First-principles data

* cubic ordered Cd0.75Zn0.25Se (space group No. 215): r2SCAN BTE-calculated LTC along the a axis at 300 K using r2SCAN 5.72 W/m-K, phonon thermal conductivity along b at 300 K from r²SCAN Boltzmann transport calculations 5.72 W/m-K, r2SCAN BTE lattice thermal conductivity along c at 300 K 5.72 W/m-K, thermal-conductivity-weighted median phonon mean free path at 300 K from r2SCAN BTE calculations 137.9 nm, κL (avg., isotopically pure, 300 K, r2SCAN-BTE) 5.80 W/m-K, 4-phonon to total scattering rate ratio for heat-carrying modes (phonon BTE, r2SCAN, 300 K) 24.3 %
* Y2Fe12Co5 (space group R-3m), (10-10) surface: r2SCAN surface energy per unit area 2.18 J m⁻²
* monoclinic Cu2MgSiSe2S2 (space group No. 5): derived from AMSET without the carriers' screening of phonons (r²SCAN's bands fitted to HSE06's, with spin-orbit coupling), and from the phonons' Boltzmann equation (r²SCAN) peak n-type ZT at 600 K with the lattice thermal conductivity scaled from 300 K 0.14
* orthorhombic CaLa2Ru6P6 (space group No. 71): r2SCAN calculated density 7.05 g/cm^3, energy above the convex hull of competing phases 2 meV atom⁻¹, cohesive energy Ec 5.65 eV/atom, DOS(EF) 0.42 per eV per atom
* monoclinic Nb10C7 (space group No. 12): r2SCAN calculated density 7.60 g/cm^3, energy above the convex hull of competing phases 46 meV atom⁻¹, cohesive energy Ec 7.53 eV/atom, DOS(EF) 0.34 per eV per atom
* trigonal BiGaTeO6 (space group No. 149): HSE06 net spin moment 0.00 Bohr magnetons per atom
* tetragonal Li2YTa2O7 (space group No. 139): r2SCAN ΔHf -2.96 eV/atom
* L12 yttrium trialuminide (221) (space group No. 221): r2SCAN work function φ 3.83 eV
* monoclinic Ti10O13 (205) (space group No. 12): r2SCAN surface energy per unit area 1.05 J m⁻²
* tetragonal zinc orthotitanate (001) (space group No. 95): r2SCAN valence band maximum below the vacuum level 6.18 eV
* rhombohedral TiW4 (space group No. 166): r2SCAN hyperbolic bandwidth 0.00 eV, chroma 2, lightness L* 79.8, a* value 1, b* value 2, plasma energy (minimum over polarisation directions) 4.59 eV
* trigonal LaCrTeO6 (space group No. 163): Boltzmann equation in r²SCAN (remark: without scattering by spins) κL,max/κL,min at 300 K (r2SCAN, BTE) 1.38, lattice thermal conductivity along the least conductive direction at 300 K (BTE, r2SCAN) 6.16 W/m-K, average κL (r2SCAN, 300 K) 7.74 W/m-K
* C5A3 (pentacalcium trialuminate), (021) surface plane: r2SCAN (remark: perhaps lowered by a distortion) surface energy per unit area 1.36 J m⁻²
* tetragonal zinc manganite (space group No. 141), gap: G0W0, wavelength: 193, period: 100, width: 30, height: 150: r²SCAN+U with the gap of VASP's G₀W₀@r²SCAN, with independent particles film RI at 193 nm 2.16, imaginary part of the film's refractive index at 193 nm 1.22
* BaPdBi (space group P-6m2): r2SCAN volume per atom 31.8 Å³/atom
* Hf3Al4C6 (space group R-3m): r2SCAN ΔHf -0.61 eV/atom